First-principles data

r2SCAN+U predicts that MnVF5·2H2O in Imma has a total magnetic moment per atom of 0.0 μB per atom.
r2SCAN+U gives Ba$_{2}$MnTeO$_{6}$ in #225 a Ba-projected mean phonon frequency of 110 cm^-1, a Mn-projected mean phonon frequency of 193 cm^-1, a Te-projected mean phonon frequency of 258 cm^-1 and an O-projected mean phonon frequency of 386 cm^-1.
DFT-r2SCAN predicts that Ag2GeO3 in Cmc21 has a volume of 14 Å³/atom.
r2SCAN+rVV10 gives ZnInGaTe4 in I-4 a Zn-projected mean phonon frequency of 136 cm^-1, an In-projected mean phonon frequency of 118 cm^-1, a Ga-projected mean phonon frequency of 161 cm^-1 and a Te-projected mean phonon frequency of 107 cm^-1.
r2SCAN+U gives CrGeWO$_{6}$ in #102 a phonon contribution to the Helmholtz free energy (T = 50 K) of 79 meV/atom, a phonon contribution to the Helmholtz free energy (T = 100 K) of 78 meV/atom, a phonon contribution to the Helmholtz free energy (T = 200 K) of 72 meV/atom, a phonon contribution to the Helmholtz free energy (T = 298 K) of 60 meV/atom, a phonon contribution to the Helmholtz free energy (T = 600 K) of -10 meV/atom and a phonon contribution to the Helmholtz free energy (T = 1000 K) of -158 meV/atom.
DFT-r2SCAN predicts that Pb$_{2}$Ge(SeO$_{3}$)$_{4}$ in #14 has an RMS atomic displacement (Pb, a axis, 298 K) of 0.113 Å, a Pb rms displacement from equilibrium along b, ⟨u_b²⟩^(1/2), at 298 K of 0.101 Å, a √⟨u_c²⟩ of Pb at 298 K of 0.109 Å, an RMS atomic displacement (Ge, a axis, 298 K) of 0.079 Å, a Ge rms displacement from equilibrium along b, ⟨u_b²⟩^(1/2), at 298 K of 0.088 Å and a √⟨u_c²⟩ of Ge at 298 K of 0.073 Å.
DFT-r2SCAN gives BaAg2As2 in I4/mmm a bulk modulus B of 63 GPa.
r2SCAN+U and HSE06 gives ZnNiAlO$_{4}$ in #15 a high-frequency dielectric constant ε$_{∞}$ of 4.56, a lattice contribution to the permittivity ε$_{latt}$ of 4.68, an index of refraction of 2.14, a n$_{max}$ − n$_{min}$ of 0.223, a below-bandgap Fresnel reflectance of 0.131 and an electronic polarizability of 8.72 Å³ per formula unit.
r2SCAN+rVV10 and r2SCAN gives HfNI in R-3m a frequency of the strongest IR mode of 463 cm^-1, an intensity of the strongest IR band of 2071 km/mol, a total infrared absorption intensity of 2549 km/mol and a highest longitudinal-optic (LO) polar mode frequency of 664 cm^-1.
r2SCAN+U and HSE06 gives monoclinic sodium hexafluorovanadate(III) a static dielectric constant κ of 7.
HSE06 with spin–orbit coupling gives conduction electrons in SrMoO$_{4}$ (strontium molybdate) in #63 a thermopower S with 1e+18 carriers/cm³ at 300 K of -547 μV K⁻¹, a thermopower S with 1e+19 carriers/cm³ at 300 K of -350 μV K⁻¹, a thermopower S with 1e+20 carriers/cm³ at 300 K of -166 μV K⁻¹ and a thermopower S with 1e+21 carriers/cm³ at 300 K of -48 μV K⁻¹.
DFT-r2SCAN predicts that SnTaV$_{3}$O$_{12}$ in #161 has an electron Fröhlich parameter α$_{e}$ of 4.70, an e⁻ polaron binding energy of 353 meV and a ⟨ħω_LO⟩ of 70 meV.